Computed values

formula & symmetry & method & result & measured \\
\hline
VKHCl2 & #63 & r2SCAN+U+rVV10 & enthalpy of formation -1.36 eV atom⁻¹ & - \\
CuKF4 & #140 & HSE06+D3 & theoretical E_gap 4.26 eV & - \\
CuTeCl & #91 & HSE & theoretical minimum direct band gap 1.88 eV & CuTeCl (I41/amd): optical gap 1.4 eV (single crystal, 298 K, spectral reflectance) \\
Be2AsN3 & #36 & r2SCANh & theoretical E_gap 5.09 eV & - \\
NbCu2NaS4 & #40 & r²SCAN & theoretical density 3.22 g cm⁻³; decomposition energy (negative if stable) 24 meV/atom; E_coh 4.28 eV atom⁻¹ & - \\
TiClF3 & #12 & r2SCAN+rVV10 & bulk modulus B_0 23 GPa & - \\
FeMnSe2 & #137 & r2SCAN+rVV10 & theoretical E_gap 0.45 eV & - \\
SnSrK2I6 & #10 & r²SCAN & magnetic moment 0.00 Bohr magnetons per atom & - \\
ilmenite-type LiAsO3 & #148 & GGA-PBE & theoretical density 4.32 g cm⁻³; decomposition energy (negative if stable) -23 meV/atom; E_coh 4.34 eV atom⁻¹ & LiAsO3 (C2/c): density 3.66 g/cm³ (single crystal, pycnometry) \\
Be2MgH6 & #22 & r2SCANh & atomic volume 12.0 A^3/atom & - \\
Rh2CrO6 & #136 & r²SCAN & enthalpy of formation -1.37 eV atom⁻¹ & - \\
U2Co2Sn & P4/mbm & r²SCAN & largest atomic magnetic moment 1.85 μ_B; saturation magnetisation μ_0M_s 0.37 T; magnitude of the spin polarisation P at the Fermi energy 26 % & - \\